Calculated properties

At the MACE-MPA-0 (machine-learned potential) level, Li at the Zn position (Li_Zn) (site 2 of 2) in MgZn2O3 (P21/m, monoclinic) (1 in every 8 substituted) shows a substitution energy of -0.80 eV.